DFT results

With DFT-r2SCAN, we obtain for α-Ta₅Si₃ a smallest silicon–silicon separation d_min of 2.39 Å and a minimum Ta–Si interatomic distance of 2.56 Å.
Calculations on Cu₃HfS₄ [Amm2] with DFT-r2SCAN yield a minimum Cu–S interatomic distance of 2.24 Å and a minimum Hf–S interatomic distance of 2.49 Å.
Calculations on Hf5TiC5 [C2/m] with DFT-r2SCAN yield a minimum Hf–C interatomic distance of 2.22 Å and a minimum Ti–C interatomic distance of 2.28 Å.
Calculations on NaLiTeSe₃ [P2₁/m] with r²SCAN+rVV10 yield a minimum Li–Se interatomic distance of 2.53 Å, a minimum Te–Se interatomic distance of 2.68 Å and a minimum Na–Se interatomic distance of 2.90 Å.
Calculations on Ti4HgGaN2 [P-6m2] with DFT-r2SCAN yield a minimum Ti–N interatomic distance of 2.07 Å, a minimum Ti–Ga interatomic distance of 2.77 Å and a minimum Ti–Hg interatomic distance of 2.94 Å.
With r²SCAN+rVV10, we obtain for NaPuBr₄ [C2/m] a minimum Pu–Br interatomic distance of 2.82 Å and a minimum Na–Br interatomic distance of 2.95 Å.
Calculations on CaMg₃Pd [Cmmm] with DFT-r2SCAN yield a minimum Mg–Pd interatomic distance of 2.69 Å and a minimum Ca–Pd interatomic distance of 3.09 Å.
With r²SCAN+rVV10, we obtain for IrPdBi₆ [R3̄] a minimum Ir–Bi interatomic distance of 2.72 Å and a minimum Pd–Bi interatomic distance of 2.80 Å.